Computed values

orthorhombic HgBe4Te5 (C222), (051) surface plane by r2SCAN+rVV10 -> surface energy per unit area 0.45 J/m2
Ag15CuGa8B8O32 (C2), (101) surface by r2SCAN -> surface energy per unit area 0.53 J/m2
orthorhombic InSn2Te2I (Cmcm), (021) surface plane by r2SCAN+rVV10 -> surface energy per unit area 0.31 J/m2
perovskite-type YRh3B (Pm-3m), (100) surface plane by PBEsol -> surface energy per unit area 2.33 J/m2
orthorhombic VW (Imma), (001) surface plane by r2SCAN -> surface energy per unit area 3.18 J/m2
trigonal Gd2YO3ClF2 (P-3m1), (0001) surface plane by r2SCAN+rVV10 -> surface energy per unit area 0.16 J/m2
orthorhombic Sc6Ni5 (Immm), (100) surface plane, no spin by r2SCAN -> surface energy per unit area 1.42 J/m2
tetragonal Ca3Pt2 (P4/mbm), (101) surface plane by r2SCAN -> surface energy per unit area 0.88 J/m2